Computed values

WC gives MgCdPd3Si (R3m) (remark: doubtful: the cell and its end members may not have kept one structure) a ΔE_mix vs. R-3m Mg2Pd3Si and R-3m Cd2Pd3Si of -14.31 meV per atom.

PET-MAD-S 1.6 (machine-learned potential) predicts that MgCd3Pd6Si2 (R3m) (remark: doubtful: the cell and its end members may not have kept one structure) has a ΔE_mix vs. R-3m Mg2Pd3Si and R-3m Cd2Pd3Si of -5.690 meV per atom.

BEEF-vdW gives Mg3CdPd6Si2 (R3m) (remark: doubtful: the cell and its end members may not have kept one structure) a ΔE_mix vs. R-3m Mg2Pd3Si and R-3m Cd2Pd3Si of -4.738 meV per atom.